Computed values

When MoTiAs2 (space group Pmc2_1) (-2% uniaxial deformation along [001]) is calculated with WC, the electronic DOS in a window of about ±0.2 eV centered on the Fermi energy is 0.440 states/eV per atom.